According to r2SCAN+rVV10, the reaction GeH4(g) → GeH3* + H* (dissociative adsorption; GeH3 goes to the Ge atom and H to the Si atom) at neighbouring atoms of two dimers in one row (bare Si and bare Ge) on clean Si(001)-2×1 (2.36 nm² cell) has a zero-point correction to the activation barrier (from the adsorbed state) of -0.06 eV, a zero-point correction to the transition-state energy (relative to the separated reactants) of -0.02 eV and a zero-point correction to the adsorption energy before reaction of 0.03 eV.

According to r2SCAN+rVV10, the etch step (*O)SiF3 + CH3F(g) → *OCH3 + SiF4(g) (CH3F breaking the last Si-O back bond; once the site has reacted with 2 HF) on hydroxylated α-cristobalite SiO2(101) (4.9 OH/nm², single silanols) (1.63 nm² cell) (remark: the saddle covers only a later part of the step) has a zero-point correction to the activation barrier (from the adsorbed state) of -0.05 eV and a zero-point correction to the transition-state energy (relative to the separated reactants) of -0.01 eV.